We ran SevenNet-l3i5 (machine-learned potential) on Ni3PtSi8 [No. 123] and found that its bulk modulus B is 164 GPa. We ran DFT-PBEsol on CuPdCoFe [No. 47] and found that its average DOS within approximately ±0.2 eV of the Fermi level is 0.814 states/eV per atom, its average band velocity magnitude at EF is 3.007 10⁵ m/s, its spin polarization around the Fermi energy is -64.46 % and its maximum spin magnetic moment on a single atom is 2.885 μB. When InAlCO [P63mc] is calculated with DFT-PBEsol (remark: without LO-TO splitting), the ω_max(Γ) is 789 1/cm. We ran MACE-MPA-0 (machine-learned potential) on TaTiGe2 [Immm] and found that its atomic volume is 16.5 Å3/atom. We ran MACE-MPA-0 (machine-learned potential) on Zr2Pb3O7 [No. 139] and found that its heat of formation is -2.30 eV atom⁻¹. We ran DFT-PBE on face-centered cubic indium metal and found that its bulk modulus B is 35 GPa. When In (I4/mmm) is measured, the bulk modulus is 42 GPa. When GaBNP [No. 6] is calculated with DFT-PBE, the calculated density is 4.267 g/cc, the average nearest-neighbor distance is 1.781 Å, the lattice parameter along the a axis is 5.377 Å, the b lattice parameter is 3.237 Å, the unit-cell parameter c is 5.613 Å and the β (conventional cell) is 90.38 °. We ran DFT-PBE on MnCu3 [Cmmm] (+1.5% uniaxial strain along [010]) (remark: not the ground state) and found that its net magnetization is 0.91 Bohr magnetons per atom. We ran PBE+D3(BJ) on Ti2Pd3AlI2 [I-4m2] and found that its atomic volume is 20.7 Å3/atom. We ran DFT-PBE on Al2CoFe [No. 26] and found that its net magnetization is 0.58 Bohr magnetons per atom. When Zn3InScO6 [R3m] is calculated with MACE-MPA-0 (machine-learned potential), the shear modulus (VRH average) is 46.24 GPa, the Hill Young's modulus EH is 124.0 GPa, the single-crystal elastic constant C11 is 203.7 GPa, the single-crystal elastic constant C12 is 121.4 GPa, the single-crystal elastic constant C13 is 77.46 GPa and the single-crystal elastic constant C33 is 208.0 GPa. We ran DFT-PBEsol on HfZr3S8 [No. 115] and found that its lowest optical phonon frequency at Γ (imaginary shown as negative) is -59.60 1/cm. We ran DFT-PBE on Ga2TeS [No. 46] (remark: doubtful) and found that its distance from sulfur to the closest atom in its first coordination shell is 2.336 Å and its distance from S to its farthest first-shell neighbor is 2.336 Å. When SnSi3O8 [No. 5] (+1% strain along the [001] axis, no transverse cell relaxation) is calculated with DFT (LDA), the CBM effective mass is 0.68 m_e. When Ga2InAs3 [No. 44] (+1.5% uniaxial deformation along [001]) is calculated with GFN1-xTB (tight binding), the E_strain is 0.899 meV atom⁻¹ and the axial stress under uniaxial loading (tensile positive) is 0.765 GPa. We ran DFT-r2SCAN on MnBO3 [No. 15] and found that its net magnetization is 0.80 Bohr magnetons per atom. We ran PET-OMAD-S (machine-learned potential) on Ti3Mo3C2O4 [P-3m1] and found that its lowest optical phonon frequency at Γ (imaginary shown as negative) is 71.02 1/cm. When Co4B3 [No. 15] ((100) biaxial strain, ε = +3%) is calculated with DFT-PBE, the net magnetization is 0.19 Bohr magnetons per atom. We ran DFT (LDA) on NbTaCN [No. 25] (fixed TaWCN cell) and found that its calculated electronic band gap is 0.00 eV. We ran DFT-PBE on Sn2GeSi3N8 [No. 5] (remark: doubtful) and found that its directionally averaged hole effective mass (harmonic mean) is 1.536 m_e. When HfZrO4 (hafnium zirconate) [No. 115] (under biaxial strain of -2.25% in the (001) plane, other dimensions fixed) is calculated with DFT-PBE, the E_strain is 22.44 meV atom⁻¹ and the mean biaxial stress (tension positive) is -14.22 GPa. We ran PBE+D3(BJ) on VAuO2 [No. 166] (+2.25% strain along the [0001] axis, no transverse cell relaxation) and found that its average DOS within approximately ±0.2 eV of the Fermi level is 0.397 states/eV per atom, its average band velocity magnitude at EF is 3.121 10⁵ m/s, its spin polarization around the Fermi energy is 76.07 %, its maximum spin magnetic moment on a single atom is 0.968 μB, its E_strain is 0.599 meV atom⁻¹ and its axial stress under uniaxial loading (tensile positive) is 0.963 GPa. When NiFeB2 [No. 31] (-1.5% uniaxial deformation along [100]) is calculated with DFT-PBE, the lattice parameter along the a axis is 3.026 Å, the b lattice parameter is 5.259 Å, the unit-cell parameter c is 3.970 Å, the calculated density is 7.158 g/cc, the average nearest-neighbor distance is 1.962 Å and the distance from nickel to the closest atom in its first coordination shell is 2.145 Å. We ran DFT-PBE on Ga3Ni2PtZr3 [No. 190] and found that its lattice parameter along the a axis is 6.976 Å and its unit-cell parameter c is 7.082 Å. When orthorhombic palladium disulfide is calculated with optB88-vdW (remark: doubtful), the average DOS within approximately ±0.4 eV of the Fermi level is 0.172 states/eV per atom. When HgCd6Te7 [No. 160] (+3% uniaxial deformation along [0001]) is calculated with PET-OMat-S (machine-learned potential), the E_strain is 5.009 meV atom⁻¹ and the axial stress under uniaxial loading (tensile positive) is 1.473 GPa. When ScInN2 [R-3m] (+1.6% biaxial strain in the (0001) plane) is calculated with PW91, the E_strain is 7.865 meV atom⁻¹ and the mean biaxial stress (tension positive) is 6.175 GPa. We ran MEAM (force field) on CoFe2Mn [No. 47] (-1.5% uniaxial deformation along [100]) and found that its atomic volume is 11.6 Å3/atom. We ran DFT-PBE on tetragonal BaTiO3 [P4mm] and found that its relative energy vs. the R3m polymorph is 2.91 meV atom⁻¹. When HgCdTe2 [No. 115] (P = 2 GPa) is calculated with CHGNet 0.3.0 (machine-learned potential) (remark: without LO-TO splitting), the ω_max(Γ) is 123 1/cm. When chalcopyrite AISe is calculated with DFT-r2SCAN, the calculated density is 5.629 g/cc, the average nearest-neighbor distance is 2.621 Å, the lattice parameter along the a axis is 6.148 Å, the unit-cell parameter c is 11.88 Å and the mean bond length between the In site and its 4 nearest neighbours is 2.610 Å. As measured, it has a density of 5.81 g/cm³ (chalcopyrite, X-ray) and a = 6.104 Å (chalcopyrite). When HCoO2 [Cmcm] is calculated with revTPSS, the calculated electronic band gap is 0.34 eV.